Crystal; Method; Result
OH on Se's site in free-standing monolayer WSe2 (2H) under 2% biaxial compression; DFT-HSE06; "ground-state charge for electron chemical potential at midgap 1 e; maximum stable charge state 1 e; minimum stable charge state -1 e"
nickel atom replacing molybdenum next to a missing sulfur atom in a free-standing 2H-MoS2 monolayer; rev-vdW-DF2; ground-state charge for electron chemical potential at midgap 0.00 e
Fe on Pt's site in free-standing monolayer 1T-PtS2; r2SCAN+rVV10; ground-state charge for electron chemical potential at midgap 0.00 e
one Cl adatom on the S-terminated face of free-standing Janus WSSe monolayer (2H phase); DFT-HSE06; "ground-state charge for electron chemical potential at midgap 0.00 e; maximum stable charge state 1 e; minimum stable charge state -1 e"
free-standing 2H-MoTe2 monolayer with Ru at the Te site; dielectric-dependent range-separated hybrid r2SCAN; "ground-state charge for electron chemical potential at midgap 0.00 e; maximum stable charge state 1 e; minimum stable charge state -1 e"